formula  space group  system  theory  remark  result
NH₂/H-terminated AlN(10-10) (one NH₂ on each surface Al, one H on each surface N)  -  band of the wag of NH2 bonded to Al and Hf (mixed with the bend of NH bonded to three Al; one mode per cell) at the reacting site after the step N-H* + N-Hf(NH2)3* → (N)2Hf(NH2)2* + NH3 (earlier: HfCl4 binds at N-H and loses Cl as HCl, then NH3 replaces the grafted group's Cl with NH2, releasing HCl (three times)), slab model with a cell area of 0.9 nm²  rev-vdW-DF2  not checked against measurements; the product may have lower forms  infrared intensity (per cell, field normal to the surface) 0.1 km/mol
hexagonal intermetallic Al₃Ir  P6₃/mmc, no. 194  free-standing (0001) slab, 1.16 nm thick,, 9-atomic-layer slab with two Al-terminated surfaces, each cleaved 1.32 Å above the underlying mixed Al–Ir layer  r2SCAN  not checked against measurements; magnetic here, unlike the bulk, perhaps spuriously  excess energy over the bulk crystal (0 K) 0.241 eV/atom; excess energy per nominal surface area (0 K) 1.47 J/m²
monoclinic ZrO₂  P2₁/c, no. 14  complex formed by a substitutional Mg impurity at the Zr site and a substitutional Nb impurity at the Zr site, charge -2, spin 1/2, about C1 symmetry, nucleus: Nb with 7 O at 1.99 to 2.28 Å, part of the defect and with the most spin  HSE06  not checked against measurements  quadrupole coupling eQVzz/h of ⁹³Nb 127 MHz; field-gradient asymmetry η 0.70
polar orthorhombic (Pca21) ZrO2 with Tb on 12.5% of the cation sites and compensating vacancies on 3.12% of the O sites  -  stress-free, one quasi-random Zr28Tb4O62 cell  LDA  not checked against measurements; a more distorted form of the stress-free polar phase is lower  mean optical permittivity 5.30
CH3N(CH)CH3 adsorbed on Al/Cu-terminated θ-CuAl2(101)  -  -  rev-vdW-DF2  -  net Bader charge on the adsorbate -1.14 e; work function change on adsorption (one adsorbate per 1.41 nm²) -0.58 eV; highest harmonic wavenumber of the adsorbate 3019 cm-1
SiO₂ (amorphous, Si-CH₃ coverage 4.1 nm⁻²)  -  C atom (bonded to 3 H and C; one of 4 alike) of intact adsorbed Hf(OEt)4, adsorbed at an areal density of 0.34/nm²  r²SCAN ΔSCF on r²SCAN+rVV10 geometries  its lab check passed, but had no case like this; one small patch, and a learned potential made the glass  core-level C 1s binding energy (from the vacuum level of the adsorbate-free surface, calibrated to one measured line) 289.41 eV
amorphous oxide with a metal composition of In:Ga:Zn = 3:2:1  -  Ga atom (with a share of the trapped electrons; neighbours O at 1.81, 1.88 and 1.89 Å; nearest metal Zn at 2.70 Å; 3.35 Å from the defect) at interstitial H (charge -1; as a hydroxyl; nearest metals Zn at 2.2 Å, Zn at 2.4 Å, Zn at 2.5 Å, In at 3.0 Å and In at 3.1 Å)  HSE06 on r²SCAN geometries  such values missed their lab check; a learned potential made the glass; the structure isn't a minimum in HSE06; it may ionize in a larger cell; metals trap two of the electrons, and in HSE06 such forms are almost never as stable as charge +1  quadrupole coupling C_Q of ⁷¹Ga 17.6 MHz; field-gradient asymmetry η 0.25
tetragonal ruthenium oxide (RuO₂)  P4₂/mnm, no. 136  rutile-type, [100] uniaxial tension, all other stress components relaxed  r2SCAN  run without spin, though a magnetic state lies lower at the highest stress; past the first instability in r2SCAN  lowest phonon frequency (over a small supercell's wavevectors without the translations, negative if imaginary, at 17.5% tensile strain) -4.38 THz; lowest phonon frequency (over a small supercell's wavevectors without the translations, negative if imaginary, at 20% tensile strain) -6.35 THz; lowest phonon frequency (over a small supercell's wavevectors without the translations, negative if imaginary, at 22.5% tensile strain) -7.56 THz; lowest phonon frequency (over a small supercell's wavevectors without the translations, negative if imaginary, at 25% tensile strain) -8.13 THz
cubic intermetallic OsAl  Pm-3m, no. 221  random substitution of aluminum by osmium, 12% Al-site defects, equivalent to 6.1 in every 100 lattice sites, spins initialized ferromagnetically  PBEsol  relaxed without spin  density of states at the Fermi level 0.69 states/(eV atom)
the gas-phase protolysis MoH(NH2)Cp2 + NH3 → Mo(NH2)2Cp2 + H2  -  -  ωB97M-V//ωB97X-D3(BJ)  -  Eckart tunneling factor at the highest transition state (100 °C) 2.9; Eckart tunneling factor at the highest transition state (200 °C) 1.9; Eckart tunneling factor at the highest transition state (300 °C) 1.5; Eckart tunneling factor at the highest transition state (400 °C) 1.3
hydroxylated m-HfO₂(-111) slab with 2.3 singly coordinated and 2.3 bridge-bonded OH groups per nm² of surface  -  surface O atom (bonded to 3 Hf, and to Mo of the adsorbate; 1.1 Å below the adsorbate-free surface's top heavy atom) beside the adsorbed product of the step O-MoCl4* + H2O → O-MoCl3(OH)* + HCl (earlier: MoCl5 binds at O-H and loses Cl as HCl), adsorbed at an areal density of 0.76/nm²  r²SCAN ΔSCF on r²SCAN+rVV10 geometries  its lab check passed, but had no case like this; the product may have lower forms  core-level O 1s binding energy (from the vacuum level of the adsorbate-free surface, calibrated to one measured line) 535.79 eV; core-level O 1s binding-energy shift (relative to the substrate's own line) 0.58 eV; initial-state part of the O 1s shift (relative to the substrate's own line) 0.73 eV; final-state (screening) part of the O 1s shift (relative to the substrate's own line) -0.15 eV
6-layer MoS₂ stacked as AbA BcB CaC AbA BcB AbA (anion sites upper case, cation sites lower case)  -  site order: bottom to top, uppercase = anion  optB86b-vdW  not checked against measurements  spacing between the facing atomic planes of layers 1 and 2 (from the bottom) 3.037 Å; spacing between the facing atomic planes of layers 2 and 3 (from the bottom) 3.035 Å; spacing between the facing atomic planes of layers 3 and 4 (from the bottom) 3.035 Å; spacing between the facing atomic planes of layers 4 and 5 (from the bottom) 3.035 Å; spacing between the facing atomic planes of layers 5 and 6 (from the bottom) 3.037 Å
indium phosphide (InP)  -  complex formed by a substitutional C impurity at the P site and a substitutional Cd impurity at the In site, charge -1, spin 1/2, about C3v symmetry, nucleus: P with 3 In at 2.53 to 2.55 Å and 1 Cd at 2.56 Å, 4.3 Å from the atom with the most spin, mean of 3 alike  r²SCAN on HSE06 geometries  -  net spin on the atom (in its Voronoi cell) 0.024 electrons
the reaction Mo(PhEt)2* → Mo(cyclo[C(CHCH3)CHCHCHCHCH])(PhEt)* + H* on Mo(321) precovered with 7.8 O per nm²  -  1.67 nm² cell, PhEt: ethylbenzene  harmonic transition-state theory on RPBE//rev-vdW-DF2  a pose with a barely broken bond is lower; an adsorbate's ring lies on the surface, and has nearly left its metal; an adsorbed state may be short-lived; may be too fast, as any rise to the separated fragments isn't counted; the reactant is unbound in this method, so this means little  log10 of the forward rate constant in s⁻¹ (200 °C) 5.0; log10 of the forward rate constant in s⁻¹ (300 °C) 6.3; log10 of the forward rate constant in s⁻¹ (400 °C) 7.2
Ga vacancy near the interface between HfO₂ and GaN(0001)  -  d = 1.6 Å from interface 2 into GaN, (000-1) N-face of GaN abutting HfO₂, NN: 4 N  r2SCAN  one site in one model; includes a wider rearrangement of the stack; not converged with the cell's size; the same calculation in HSE06 missed its lab check  transition level above valence band of GaN (+2/+1) 0.95 eV; transition level above valence band of GaN (+1/0) 1.34 eV; transition level above valence band of GaN (0/-1) 1.84 eV; transition level above valence band of GaN (-1/-3) 1.76 eV
HfO2/SiO2 on Si0.75Ge0.25(001) strained to Si  -  Si atom (bonded to 1 H at 1.48 Å, 2 Si at 2.34 to 2.36 Å and 1 Ge at 2.39 Å; bonded to the added H; 1.5 Å into the Si0.75Ge0.25 from the Si0.75Ge0.25/SiO2 interface at the channel's upper face) at a Si vacancy with added 3 H (charge +1; 2.9 Å into the Si0.75Ge0.25 from the Si0.75Ge0.25/SiO2 interface at the channel's upper face) in a stack  PBEsol ΔSCF on HSE06 geometries  atoms' shifts narrowly missed their lab check; one small model of the interface; the alloy is an ordered stand-in; the frozen core made Si's shifts 12% too large in test molecules  core-level Si 2p binding-energy shift (relative to the mean line inside the Si0.75Ge0.25 without the defect) -0.14 eV; initial-state part of the Si 2p shift (relative to the mean line inside the Si0.75Ge0.25 without the defect) -0.34 eV; final-state (screening) part of the Si 2p shift (relative to the mean line inside the Si0.75Ge0.25 without the defect) 0.20 eV
a-Ga-Zn-O (cation ratio Ga:Zn = 1:1)  -  O atom (of a hydroxyl; neighbours Zn at 1.91 Å (which has 4 O), Zn at 1.99 Å (4 O), Ga at 2.35 Å (5 O); H at 0.993 Å; 0.99 Å from the defect) at interstitial H (charge +1; as a hydroxyl; nearest metals Zn at 2.2 Å, Zn at 2.5 Å, Ga at 2.7 Å, Zn at 2.7 Å and Ga at 2.8 Å)  LAK ΔSCF on r²SCAN geometries  a learned potential made the glass; includes a lasting rearrangement of the glass; without the cell's charged background, about 0.2 eV higher per unit of positive charge  core-level O 1s binding-energy shift (relative to its element's mean in the defect-free film) 1.13 eV
periodic bulk crystal of MnCl₂  R-3m  etch reaction MnCl2(s) + 2 NH3(g) → Mn(NH2)2(g) + 2 HCl(g)  rev-vdW-DF2//r²SCAN+rVV10  only r2SCAN+rVV10 has a lab check's verdict  overall reaction energy per atom removed 4.38 eV
lone strontium atom on a free-standing one-layer 1H-MoTe₂ membrane with one missing Te atom in the top face  -  -  r²SCAN+rVV10  this method missed its lab check  binding energy (at its deepest site, against the free atom, positive if bound) 4.10 eV; energy relative to the free atom (at the transition state for passing through) 0.56 eV; energy relative to bulk Sr (at its deepest site) -2.12 eV; energy relative to bulk Sr (at the transition state for passing through) 2.54 eV; energy relative to an adatom on the pristine sheet (at its deepest site) -2.68 eV; energy relative to an adatom on the pristine sheet (at the transition state for passing through) 1.98 eV
O interstitial in amorphous In-Zn-O (In:Zn = 5:1)  -  at a site where it relaxes in charge state 0 to a peroxide ion, with O–In bonds of 2.12 and 2.19 Å on one O and 2.18 and 2.42 Å on the other  HISS  a learned potential made the glass; not checked against measurements, and a related check on crystals missed; a single hole may be bound too weakly; one site in one model  effective correlation energy U -1.67 eV
ferroelectric LiTaO₃  -  substitutional Pd impurity at the Ta site, Δμi = 0 for all elements, relative to the elemental phases  rev-vdW-DF2 with HSE06 band edges  not checked against measurements  formation energy with Fermi level in mid gap 9.62 eV; most stable charge with Fermi level in mid gap -1 e
a Si dangling bond (backed by two Si and one Ge) near the interface of SiO2 on Si0.5Ge0.5(001) strained to Si  -  0.8 Å into the Si0.5Ge0.5 from interface 2, total charge +1, reaction: Si-H + H in a bond of the channel → bare Si + H2  HISS  one path at one site in one model; the H2 is bound to the site; the same calculation in HSE06 missed its lab check  energy of the transition state relative to the neutral dangling bond alone, H2 in the gas and a hole at the valence edge of Si0.5Ge0.5 0.85 eV; energy of the final state relative to the neutral dangling bond alone, H2 in the gas and a hole at the valence edge of Si0.5Ge0.5 0.44 eV
Nb₂O₅ (amorphous)  -  one Kr atom, most stable site in a single supercell, center 2.6 Å from the nearest unperturbed host atom, shortest guest–host distance d(Kr–O) = 2.81 Å  rev-vdW-DF2 on r²SCAN+rVV10 geometries  not checked against measurements; a learned potential made the glass  solution energy (from the free gas, negative if bound) 0.61 eV
gallium nitride (GaN)  -  complex formed by a substitutional F impurity at the N site and a substitutional Sn impurity at the Ga site, charge +1, C1 but nearly Cs symmetry, atom: the defect's F, with 3 Ga as neighbours  PBEsol at r²SCAN's lattice  -  single-atom (Einstein) wavenumber (stiffest axis, with all other atoms held) 322 cm-1
amorphous Ta₆₀Al₁₅C₂₅ (a-Ta₆₀Al₁₅C₂₅)  -  liquid-quenched, without atomic vibrations  PBEsol + Kubo-Greenwood  the same calculation in r2SCAN missed its lab check on glasses; a learned potential made the glass  residual resistivity 186 μΩ cm
amorphous oxide with a metal composition of In:Ga:Zn = 2:1:3  -  Ga atom (bonded to 4 O; 2.76 Å from the defect) at interstitial H (charge +1; as a hydroxyl; nearest metals Zn at 2.6 Å, Ga at 2.8 Å, In at 2.8 Å, In at 2.8 Å and Ga at 2.9 Å)  HSE06 on r²SCAN geometries  such values missed their lab check; a learned potential made the glass; includes a lasting rearrangement of the glass  quadrupole coupling C_Q of ⁷¹Ga -13.4 MHz
o-Hf₀.₅Zr₀.₅O₂(100) on a-SiO₂  -  O vacancy with added 2 F (charge +1; spin moment 1 μB; at the interface; nearest its centre are F at 1.0 Å, Hf at 1.5 Å and F at 1.6 Å) in a stack  PBEsol on HSE06 geometries  atoms' shifts narrowly missed their lab check; one small model of the interface; the alloy is an ordered stand-in  initial-state Hf 4f binding-energy shift caused by the defect (one atom 1.5 Å from the defect's centre) 0.16 eV; initial-state O 1s binding-energy shift caused by the defect (one atom 2.4 Å from the defect's centre, the lower in value of 2 sorts there) 0.06 eV; initial-state O 1s binding-energy shift caused by the defect (one atom 2.4 Å from the defect's centre, the higher in value of 2 sorts there) 0.19 eV; initial-state O 1s binding-energy shift caused by the defect (one atom 2.7 Å from the defect's centre) 0.38 eV; initial-state Si 2p binding-energy shift caused by the defect (one atom 2.8 Å from the defect's centre) 0.47 eV; initial-state O 1s binding-energy shift caused by the defect (one atom 2.8 Å from the defect's centre) 0.15 eV
cubic cobalt silicide (CoSi₂)  Fm-3m, no. 225  interstitial H atom, H at its most stable position, relative to H₂ gas  RPBE on rescaled r²SCAN geometries  not checked against measurements  solution energy (without zero-point energy) 0.98 eV; solution energy (with zero-point energy from r2SCAN) 1.05 eV
aqueous [Co(C5H7O2)(H2O)4]²⁺  -  octahedral, singlet, ligand bound by 2 carbonyl O; ligand, in any protonation state: acetylacetonate  B3LYP-D4/C-PCM with 12 explicit outer waters  -  mean bond length from Co to the ligand's carbonyl O 1.874 Å; mean bond length from Co to water 1.931 Å; number of hydrogen bonds donated to the outer waters 8; number of hydrogen bonds accepted from the outer waters 1
interstitial H near the Ge(001)/HfO₂ interface  -  1.4 Å into the amorphous HfO2 from interface 2, the lower (001) face of Ge against HfO2, bonded to 1 O at charge +1, bonded to 2 Hf at charge -1, Fermi level at the VBM of Ge, against H2 molecules  r2SCAN  one site in one model; not checked against measurements  formation energy (charge +1) -1.12 eV
GdScO₃ (perovskite)  -  pseudomorphic (111) layer, equibiaxial strain 0%, crystal symmetry P21/c  r²SCAN+rVV10  not checked against measurements; functionals give different space groups  strain energy relative to the stress-free cell 29.7 meV per formula unit; mean in-plane stress (positive if tensile) 2.9 GPa
the reaction Pt(PF3)4(g) + 2 O2(g) → Pt(s) + 4 POF3(g)  -  -  r²SCAN+rVV10//rev-vdW-DF2  this method missed its lab check, putting depositions too far uphill  electronic reaction energy -10.00 eV; reaction free energy with each gas at 1 bar (200 °C) -10.48 eV; reaction free energy with each gas at 1 bar (300 °C) -10.58 eV; reaction free energy with each gas at 1 bar (400 °C) -10.67 eV